compound & symmetry & case & method & remark & result \\
\hline
cubic Ir7Mo & Fm-3m & neutral iridium vacancy (V_Ir) (next to 10 Ir and 2 Mo), simulation box of 32 atoms & DFT-LDA & - & N(E) within ~0.4 eV of EF 0.844 states/eV per atom \\
tetragonal Au2Cr & I4/mmm & neutral gold vacancy (V_Au), 24-atom host supercell, Au-rich regime & r2SCAN+rVV10 & doubtful: it includes the strain energy of another functional's geometry & defect formation enthalpy ΔHf 1.39 eV \\
Ba3Ti2SnO9 & Cmm2 & - & DFT (PBEsol) & - & computed maximum gap around the Fermi energy 2.490 eV; computed energy of the lowest unoccupied state relative to the highest occupied state 2.490 eV \\
cubic WV4Zr & F-43m & - & DFT (PBEsol) & - & N(E) within ~0.4 eV of EF 1.263 states/eV per atom \\
tetragonal Zr5Te4(0 0 1) surface & I4/m & 5.7 Å thick & HISS & - & work function φ 3.63 eV \\
trigonal ordered Cd0.25Zn0.75S0.625Se0.375 & P3m1 & neutral sulfur vacancy (V_S) (site 5 of 5), simulation box of 48 atoms & hybrid DFT (HSE06) & - & average outward breathing displacement of the defect's nearest neighbours 0.004 angstrom; largest displacement magnitude among host-lattice atoms 0.779 angstrom \\
rhombohedral strontium iodide & R-3m & 2D form, 1L nanosheet & r2SCAN+D3(BJ) & - & conduction band minimum below the vacuum level 2.45 eV \\
tetragonal CuNi2Co(1 1 0) surface & P4/mmm & 7.0 Å thick & DFT (r2SCAN) & - & surface formation energy 2.35 J/m2 \\
tetragonal Ni2Fe3Mn & P4mm & - & DFT (r2SCAN) & doubtful: it relaxed to a cell whose proportions differ from the given one's by over 8% & net spin moment 2.37 μB/atom \\
zinc aluminate spinel & - & zirconium on the zinc site (Zr_Zn), substitution level 1/8 & MACE-MPA-0 (machine-learned potential) & - & substitution energy E_sub -2.02 eV \\
ordered W0.5Mo0.5Se0.5Te1.5 & - & 2D form & WC & doubtful & valence band maximum below the vacuum level 5.10 eV \\
KGdTe4 & P4/nbm & - & hybrid DFT (HSE06) & - & computed VBM–CBM gap 0.55 eV \\
rhombohedral ordered Ga0.875Al0.125As0.875Sb0.125 & R3m & neutral antisite antimony on the arsenic sublattice (Sb_As) (site 3 of 7), simulation box of 48 atoms & DFT (r2SCAN) & - & average outward breathing displacement of the defect's nearest neighbours 0.138 angstrom; largest displacement magnitude among host-lattice atoms 0.142 angstrom \\
ScZnRhO4 & Imma & neutral Zn vacancy, 28-atom cell, from the pure elements & SOGGA & doubtful: it includes the strain energy of another functional's geometry & defect formation enthalpy ΔHf 3.35 eV \\
monoclinic MnMg2I4Br2 & C2/m & - & rVV10 & - & formation energy from the elements -1.28 eV per atom \\
monoclinic Sr4O3F2(0 1 0) surface & C2/m & 5.4 Å thick & SevenNet-l3i5+D3(BJ) (machine-learned potential) & - & surface formation energy 1.19 J/m2 \\